Calculated properties

According to HSE, the (Si_Zn–V_Zn) defect complex in wurtzite OZn (charge +1, spin 1/2, about C1 symmetry, nucleus: Zn with 4 O at 1.94 to 2.00 Å, 2.0 Å from the atom with the most spin, the lower in isotropic coupling's size of 2 such) (remark: the isotropic part lacks core polarization) has an isotropic hyperfine coupling constant of ⁶⁷Zn of -17.7 MHz and a ⁶⁷Zn anisotropic hyperfine constant b (A∥ = a + 2b) of -1.63 MHz.
According to PBEsol on HSE06 geometries, Zn on Si's site in Si2N2O (space group Cmc21) (charge 0, spin 1, about C1 symmetry, nucleus: Zn with 1 O at 1.82 Å and 3 N at 1.92 to 1.99 Å, part of the defect, 1.95 Å from the atom with the most spin) (remark: the isotropic part lacks core polarization) has an isotropic hyperfine coupling constant of ⁶⁷Zn of -16.1 MHz and a ⁶⁷Zn anisotropic hyperfine constant b (A∥ = a + 2b) of 2.89 MHz.
According to DD-PBE0 on HSE06 geometries, the point defect Hg_Ga in GaInO₄Zn (space group P2/m, monoclinic) (Ga and Zn ordered in rows, charge 0, spin 1/2, about Cs symmetry, nucleus: Zn with 5 O at 1.98 to 2.18 Å, 2.07 Å from the atom with the most spin, mean of 2 alike) (remark: the isotropic part lacks core polarization) has an isotropic hyperfine coupling constant of ⁶⁷Zn of -7.13 MHz and a ⁶⁷Zn anisotropic hyperfine constant b (A∥ = a + 2b) of 0.33 MHz.
At the PBEsol on HSE06 geometries level, the (Ga_Si–Zn_Si) defect complex in diamond cubic Si (space group Fd3̄m, cubic) (charge 0, spin 1/2, about Cs symmetry, nucleus: Zn with 3 Si at 2.32 to 2.40 Å, part of the defect, 2.39 Å from the atom with the most spin) (remark: probably depends on the cell's size; the isotropic part lacks core polarization) shows an isotropic hyperfine coupling constant of ⁶⁷Zn of -4.53 MHz and a ⁶⁷Zn anisotropic hyperfine constant b (A∥ = a + 2b) of 5.84 MHz.